5-atom silver nucleus on the surface of monolayer WS2, lowest form found, unreacted with the surface | GGA-PBEsol (remark: the same calculation in r2SCAN+rVV10 missed its lab check; the flat form isn't level) | binding energy per atom against isolated adatoms (positive if bound): 1.04 eV | energy to detach one atom as an isolated adatom: 1.37 eV | energy per atom relative to the bulk metal: 1.37 eV | binding energy per atom against free atoms (positive if bound): 1.72 eV | energy to split into adsorbed clusters of 3 and 2 atoms: 1.59 eV
α-alumina (space group No. 167), Be_{Al} defect, charge +3, Be relaxed off the site, no free-carrier scattering, 1e20 defects/cm³, averaged over directions | HSE06 (partly with r²SCAN force constants) + T-matrix and Boltzmann transport (remark: the same calculation in r2SCAN missed its lab check on dopants that give free carriers; the defect's scattering is probably a little low) | lattice thermal conductivity at 300 K (free paths limited by boundaries to 20 nm): 10.1 W/(m K) | lattice thermal conductivity at 300 K (free paths limited by boundaries to 100 nm): 15.7 W/(m K) | lattice thermal conductivity at 300 K (free paths limited by boundaries to 1000 nm): 23.0 W/(m K)
oxidative addition reaction Pt(CH3)2 + CH3OH → PtH(CH3O)(CH3)2 in the gas phase | transition-state theory with Eckart tunneling on CCSD(T)//ωB97X-D3(BJ) (remark: the same calculation in ωB97M-V missed its lab check on rates; may be far slower at low pressure; its basis overbinds saddles with such heavy atoms, so the barrier is probably too low) | log10 of the rate constant in cm³ molecule⁻¹ s⁻¹ (100 °C, high-pressure limit): -22.9 | log10 of the rate constant in cm³ molecule⁻¹ s⁻¹ (200 °C, high-pressure limit): -21.0 | log10 of the rate constant in cm³ molecule⁻¹ s⁻¹ (300 °C, high-pressure limit): -19.8 | log10 of the rate constant in cm³ molecule⁻¹ s⁻¹ (400 °C, high-pressure limit): -18.9
polar orthorhombic (Pca21) Hf0.5Zr0.5O2 with Pb on 6.25% of the cation sites and compensating vacancies on 3.12% of the O sites, stress-free, one quasi-random Hf15Zr15Pb2O62 cell, uniform polarization reversal with the polar and spacer layers swapping roles | HSE06 on r²SCAN+rVV10 geometries | calculated band gap (at the transition state): 4.15 eV